amorphous HfO2 with 6.7 OH per 100 Å² of surface, dichlorobis(cyclopentadienyl)hafnium adsorbed on a full inhibitor layer of acetic acid (bound by AcOH + OH* → C2H3O2* + H2O; 6.7 per nm²), less one molecule per cell,, lateral cell area: 1.19 nm² | optB88-vdW//r2SCAN+rVV10 (remark: not checked against measurements; a better pose may have been missed; one patch of a glass that a learned potential made) | E_ads of the molecule (negative = bound) -0.97 eV
amorphous SiO2 with 4.1 OH per 100 Å² of surface, Mo(CO)6 adsorbed on a full inhibitor layer of methanesulfonic acid (bound by MeSO3H + OH* → CH3SO3* + H2O; 3.4 per nm²), less one molecule per cell,, lateral cell area: 1.45 nm² | HSE06-D3(BJ)//r2SCAN+rVV10 (remark: not checked against measurements; one patch of a glass that a learned potential made; the slab has a lower form) | E_ads of the molecule (negative = bound) -0.96 eV
amorphous Al2O3 with 7.2 OH per 100 Å² of surface, Mo(CO)6 adsorbed on a full inhibitor layer of methanesulfonic acid (bound by MeSO3H + OH* → CH3SO3* + H2O; 3.6 per nm²), less one molecule per cell,, lateral cell area: 1.11 nm² | rev-vdW-DF2//r2SCAN+rVV10 (remark: not checked against measurements; one patch of a glass that a learned potential made; the slab has a lower form) | E_ads of the molecule (negative = bound) -0.52 eV
pristine Ru(0001), HfCl4 adsorbed on a full inhibitor layer of 2,2,6,6-tetramethyl-3,5-heptanedione (enol) (bound by Hthd → C11H19O2* + ½ H2; 1.9 per nm²), less one molecule per cell,, lateral cell area: 1.57 nm² | rev-vdW-DF2//r2SCAN+rVV10 (remark: not checked against measurements) | E_ads of the molecule (negative = bound) -2.47 eV
clean TiN(100) surface, MoOF4 adsorbed on a full inhibitor layer of bis(dimethylamino)dimethylsilane (bound by SiMe2(NMe2)2 → SiC4H12N* + C2H6N*; 1.1 per nm²), less one molecule per cell,, lateral cell area: 1.78 nm² | rev-vdW-DF2//r2SCAN+rVV10 (remark: not checked against measurements; its electronic state is in doubt) | E_ads of the molecule (negative = bound) -4.67 eV
bare Cu(111), bis(ethylcyclopentadienyl)ruthenium adsorbed on a full inhibitor layer of diethyl sulfide (bound by Et2S → C4H9S* + ½ H2; 2.7 per nm²), less one molecule per cell,, 1.48 nm² cell | r2SCAN+rVV10 (remark: not checked against measurements) | E_ads of the molecule (negative = bound) -1.06 eV
amorphous Si3N4 film surface with NH2 and NH site densities of 4.3 and 4.3 nm⁻², respectively, (2,4-dimethylpentadienyl)(ethylcyclopentadienyl)ruthenium adsorbed on a full inhibitor layer of acetic acid (bound by AcOH + NH2* → C2H3O2* + NH3; 4.3 per nm²), less one molecule per cell,, lateral cell area: 1.16 nm² | rev-vdW-DF2//r2SCAN+rVV10 (remark: not checked against measurements; one patch of a glass that a learned potential made; the slab has a lower form) | E_ads of the molecule (negative = bound) -0.91 eV
pristine Mo(110), HfCl4 adsorbed on a full inhibitor layer of 3-hexyne (bound by hexyne → C6H9* + ½ H2; 3.3 per nm²), lateral cell area: 1.54 nm² | optB88-vdW//r2SCAN+rVV10 (remark: not checked against measurements) | E_ads of the molecule (negative = bound) -0.61 eV
bare W(110), (tert-butylimido)tris(dimethylamido)tantalum adsorbed on a full inhibitor layer of aniline (bound by aniline → C6H6N* + ½ H2; 2.0 per nm²), 1.48 nm² cell | rev-vdW-DF2//r2SCAN+rVV10 (remark: not checked against measurements) | E_ads of the molecule (negative = bound) -0.96 eV
Ge(100)-2×1:H, with a single H on every dimer atom, (dimethylamino)trimethylsilane adsorbed, lateral cell area: 1.28 nm² | HSE06-D3(BJ)//r2SCAN+rVV10 (remark: not checked against measurements) | E_ads of the molecule (negative = bound) -0.59 eV
clean C54-TiSi2(001), tetrakis(dimethylamido)hafnium adsorbed on a full inhibitor layer of pyridine (bound by pyridine → C5H4N* + H*; 3.8 per nm²), lateral cell area: 1.57 nm² | optB88-vdW//r2SCAN+rVV10 (remark: not checked against measurements; the slab has a lower form) | E_ads of the molecule (negative = bound) -0.93 eV
bare tetragonal W2N(001), of the β-Mo2N type, MoO2Cl2 adsorbed, 1.46 nm² cell | RPBE//r2SCAN+rVV10 (remark: not checked against measurements; its electronic state is in doubt; the slab has a lower form) | E_ads of the molecule (negative = bound) -4.20 eV
pristine Pt(111), tricarbonyl(trimethylenemethane)ruthenium adsorbed on a full inhibitor layer of trimethoxy(propyl)silane (bound by Si(nPr)(OMe)3 → SiC6H15O3* + ½ H2; 1.8 per nm²), less one molecule per cell,, lateral cell area: 1.67 nm² | r2SCAN+rVV10 (remark: not checked against measurements) | E_ads of the molecule (negative = bound) -3.73 eV
Si(100)-2×1:H, with a single H on every dimer atom, tetrakis(dimethylamido)hafnium adsorbed on a full inhibitor layer of butylphosphonic acid (bound by BuPO3H2 + H* → PC4H10O3* + H2; 5.1 per nm²), less one molecule per cell,, lateral cell area: 1.18 nm² | HSE06-D3(BJ)//r2SCAN+rVV10 (remark: not checked against measurements) | E_ads of the molecule (negative = bound) -0.70 eV
amorphous TiO2 with 4.1 OH per nm², carrying the product of Ru(dmbd)(CO)3 → Ru(dmbd)(CO)2* + CO, H2 adsorbed, 1.46 nm² cell | HSE06-D3(BJ)//r2SCAN+rVV10 (remark: not checked against measurements; one patch of a glass that a learned potential made) | E_ads of the molecule (negative = bound) -0.29 eV